Calculated properties

Task: estimate the PBEsol on r2SCAN+rVV10 geometries result for a substrate-free ZrO2 film 6 cation layers thick, cut parallel to the (001) plane of the monoclinic P21/c crystal (2×1 cell, bare, doped with 1 Y for Zr and 1 interstitial H per 54 Å² cell, dopants in the second cation layer) (remark: not checked against measurements).
Answer: Y substitution energy, bixbyite Y2O3 and H2O in, monoclinic ZrO2 out -0.686 eV per Y and change in vacuum-level offset upon doping (face nearer the dopants minus far face) -0.28 eV